Simulation summary

Q: What does DFT-HSE06 give for an aluminum-on-lanthanum antisite in La₃AlO₆ [Cmc2₁, No. 36] (Wyckoff 8b, (x, y, z) = (0.19, 0.39, 0.04))?
A: The transition level above valence band (+2/0) is 1.50 eV, the transition level below conduction band (+2/0) is 4.30 eV, the transition level above valence band (0/-1) is 4.73 eV, the transition level below conduction band (0/-1) is 1.07 eV, the transition level above valence band (-1/-2) is 4.92 eV and the transition level below conduction band (-1/-2) is 0.87 eV.